amorphous In-Ga oxide (In:Ga = 1:2), Ga atom (neighbours O at 1.85, 1.87, 1.93 and 2.02 Å; H at 1.72 Å; nearest metal Ga at 2.89 Å; 1.72 Å from the defect) at interstitial H (charge -1; as H on metal; nearest metals Ga at 1.7 Å, In at 1.9 Å, Ga at 3.0 Å, Ga at 3.3 Å and In at 3.3 Å)
functional: LAK on r2SCAN geometries
remark: such values missed their lab check; a learned potential made the glass; usually not the lowest form at this charge
nuclear quadrupole coupling constant C_Q of ⁷¹Ga: -11.6 MHz
quadrupolar asymmetry parameter ηQ: 0.10

amorphous ternary oxide containing gallium and zinc in a mole ratio of 1 to 2, O atom (neighbours Ga at 1.84 Å (which has 4 O), Ga at 1.88 Å (4 O), Ga at 1.96 Å (5 O)), no defects, quench #5, broadening = 1 eV, energy calibrated to expt. ZnO peak
functional: r2SCAN with half a core hole
remark: such values missed their lab check; a learned potential made the glass
oxygen K-edge XAS onset (0.25 Mb cross-section threshold): 533.30 eV
intensity-weighted mean energy of the O K-edge absorption (528–548 eV): 539.36 eV
energy of the 1st of 3 peaks in the oxygen K-edge X-ray absorption spectrum: 535.6 eV
energy position of oxygen K-edge XANES peak 2 of 3: 537.9 eV
energy of the 3rd of 3 absorption maxima at the oxygen K edge: 542.0 eV

NiSi (nickel monosilicide) (space group Pnma), Al–C complex, with Al substituting for Si and C sitting off-center in the Ni vacancy,, MnP-type structure, 96-site supercell, pair separation 2.02 Å, ideal site separation 2.26 Å, 1 shared host neighbour(s), C coordinated by 3 Si and 1 Ni
functional: RPBE on rescaled r2SCAN geometries
remark: not checked against measurements; may include binding to the vacancy beside C; the interaction reaches far, so further shells and periodic images may matter
binding energy (positive for attraction): 0.224 eV

HfZrO4 (space group Pc), Mn on Hf's site, polar orthorhombic phase, Hf and Zr in alternate (001) planes, charge 0, spin 3/2, about C1 symmetry, nucleus: Mn with 6 O at 1.85 to 2.06 Å, part of the defect and with the most spin
functional: PBEsol on HSE06 geometries
spin density integrated over the atom's Voronoi cell: 2.783 electrons

Si0.5Ge0.5(001)-2×1 (clean), band of the Si-B stretch of BH2 bonded to Si (one mode per cell) at the reacting site after the step BH3(g) → BH2* + H* (at the two atoms of one dimer (bare Si and bare Si)), supercell cross-section 2.5 nm²
functional: rev-vdW-DF2
remark: the product may have lower forms
harmonic wavenumber: 679 1/cm

w-aluminium nitride, Ga(Al)-N(i) pair, charge +1, spin 1, about Cs symmetry, nucleus: Al with 4 N at 1.84 to 1.88 Å, 2.62 Å from the atom with the most spin, mean of 2 alike
functional: r2SCAN on HSE06 geometries
remark: the isotropic part lacks core polarization
isotropic ²⁷Al HFCC: 23.8 MHz
²⁷Al dipolar hyperfine coupling b (A∥ = a_iso + 2b): 4.34 MHz

clean (111) surface of palladium, intact adsorbed Ru(EtCp)2, 0.95 nm⁻² coverage
functional: r2SCAN on r2SCAN+rVV10 geometries
remark: partly dissociated, with a bond stretched by over 18%
work function with the adsorbate present: 3.54 eV

bixbyite diindium trioxide, C(O), charge +3, spin 1/2, about C1 symmetry, nucleus: In with 6 O at 2.13 to 2.20 Å, 6.4 Å from the atom with the most spin
functional: DFT-HSE06
remark: this charge is never the stable one; the isotropic part lacks core polarization
indium-115 isotropic HFC constant: 66.6 MHz
axial component of the ¹¹⁵In hyperfine tensor, (A∥ − a_iso)/2: 2.00 MHz

clean (0001) surface of ruthenium, F atom (bonded to C; F-C 1.35 Å; one of 3 alike) of intact adsorbed hexafluoroacetylacetone (enol), 0.99 nm⁻² coverage
functional: r2SCAN ΔSCF on r2SCAN+rVV10 geometries
remark: not checked against measurements
core-level F 1s binding-energy shift (relative to F bonded to C in gaseous Hhfac, F-C 1.35 Å, after adding the adsorbate-free surface's work function): -2.21 eV
initial-state part of the F 1s shift (relative to F bonded to C in gaseous Hhfac, F-C 1.35 Å, after adding the adsorbate-free surface's work function): -0.25 eV
final-state (screening) part of the F 1s shift (relative to F bonded to C in gaseous Hhfac, F-C 1.35 Å, after adding the adsorbate-free surface's work function): -1.96 eV

isolated Na adatom on Cu(111)
functional: transition-state theory on RPBE with r2SCAN+rVV10's prefactor
remark: the same calculation in r2SCAN+rVV10 missed its lab check on barriers; a barrier under about 0.01 eV isn't resolved; only a scale, as the barrier is under 3 kT
k_hop per path along the easiest direction (T = 25 °C): 7e+11 s⁻¹
k_hop per path along the easiest direction (T = 100 °C): 7.3e+11 s⁻¹
k_hop per path along the easiest direction (T = 250 °C): 7.7e+11 s⁻¹
k_hop per path along the easiest direction (T = 400 °C): 8e+11 s⁻¹

chlorine-terminated m-HfO2(-111) with a Cl surface density of 9.2 nm⁻², ligand transfer Cl* + HBr → Br* + HCl, which hands Br to a top Hf atom (originally bonded to 4 O and 3 Cl), 1.31 nm^2 surface supercell
functional: r2SCAN+rVV10
remark: includes the strain of a crowded layer
r(Br-Hf) at the TS, bond formed: 2.81 Å
r(H-Cl) at the TS, bond formed: 1.40 Å
interatomic H-Br distance in the activated complex (bond cleaved by the reaction): 1.77 Å
r‡(Cl-Hf), shorter of two cleaved bonds: 3.25 Å
r‡(Cl-Hf), longer of two cleaved bonds: 3.87 Å
lower bound on the imaginary frequency of the transition state: 73 1/cm

fluorinated m-ZrO2(-111), F areal density 18.0 × 10¹⁴ cm⁻², ligand transfer F* + TiCl4 → Cl* + TiFCl3, which hands Cl to a top Zr atom (originally bonded to 5 F and 3 O; already with 2 Cl in place of as many F), 1.33 nm^2 surface supercell
functional: r2SCAN+rVV10
remark: other bonds change too; the saddle covers only part of the step; the starting surface has a lower form; the surface is metastable, as it has a lower form
Bader atomic charge of the reacting fluorine atom in the transition-state structure: -0.77 e
Bader atomic charge of the reacting titanium atom in the transition-state structure: 2.12 e
Bader atomic charge of the reacting chlorine atom in the transition-state structure: -0.61 e

short-circuited RuAl(110)/Hf0.5Zr0.5O2(001)/RuAl(110) capacitor with a ferroelectric Pca2_1 film, 8 ML (cation planes), ordered, CsCl-type RuAl strained in-plane to the film, sharp interfaces, single domain, cubic-fluorite reference for P, 1/2 extra H per terminal cation at the top interface, P away from the top interface
functional: TASK on r2SCAN+rVV10 geometries
remark: the same calculation in HSE06 missed its lab check
electron Schottky barrier height with polarization pointing away from the interface: 1.81 eV
Schottky barrier for electrons ΦBn (P toward the contact): 2.05 eV
hole injection barrier at the electrode from which the polarization points away: 3.54 eV
φBp at the interface where P points from the film into the electrode: 3.30 eV

GaAs (F-43m) with Ca on 6.25% of the Ga sites (1.4×10²¹ cm⁻³), periodic array of neutral dopants, at the undoped r2SCAN lattice, no spin-orbit coupling
functional: DFT-r2SCAN
remark: not checked against measurements
EV − EF (undoped host with the same number of holes in jellium): 0.346 eV

amorphous ternary oxide containing indium and zinc in a mole ratio of 2 to 1, O atom (bonded to 4 In at 2.14 to 2.33 Å), defect-free quenched configuration #7
functional: r2SCAN with semicore states
remark: such values missed their lab check; a learned potential made the glass
¹⁷O C_Q: -1.54 MHz

InMe3 adsorbed on α-cristobalite SiO2(101) with 4.9 NH2 per nm², associative (non-dissociative) adsorption at 0.61 nm⁻²
functional: HSE06-D3//r2SCAN+rVV10
remark: not checked against measurements; the surface is metastable, as it has a lower form
adsorption energy, negative when adsorption is favourable: -1.18 eV